Computed values

At the TASK level, zinc hafnium nitride (ZnHfN₂) (P3m1) shows a calculated electronic band gap of 3.16 eV.
According to HSE06, sodium titanium sulfide (Na₄TiS₄) (I4̄2m) has a calculated electronic band gap of 3.57 eV.